Calculated properties

the gas-phase reaction SiH3(OH) → SiH2 + H2O / PBE0-D3(BJ) (remark: not checked against measurements) / single-step enthalpy barrier at 298 K: 315.8 kJ mol⁻¹ / Δ‡S (one step, 298 K, 1 bar): 4 J/(mol K)
gas-phase reaction Li(OEt) → LiH + MeCHO / ωB97M-V//PBE0-D3(BJ) (remark: not checked against measurements; the saddle lies below the separated products) / single-step enthalpy barrier at 298 K: 130.5 kJ mol⁻¹ / one-step Gibbs energy of the transition state relative to the reactants at 298 K and 1 bar: 128 kJ mol⁻¹ / one-step Gibbs energy of the transition state relative to the reactants at 500 K and 1 bar: 125 kJ mol⁻¹ / one-step Gibbs energy of the transition state relative to the reactants at 700 K and 1 bar: 122 kJ mol⁻¹
the gas-phase reaction HfCp2Me2 + NH3 → HfCpMe2(NH2) + CpH / ωB97M(2)//PBE0-D3(BJ) (remark: not checked against measurements; the barrier from the reactants' complex may be much higher) / apparent enthalpy barrier of the single step at 298 K, relative to infinitely separated reactants: 154.3 kJ mol⁻¹
gas-phase reaction Al(N(CH3)2)2(hfac) → AlH(N(CH3)2)(hfac) + CH3NCH2, hfac: hexafluoroacetylacetonate / r²SCAN-D4//PBE0-D3(BJ) (remark: the same calculation in ωB97M-V missed its lab check on main-group barriers) / single-step activation enthalpy at 298 K: 208.5 kJ mol⁻¹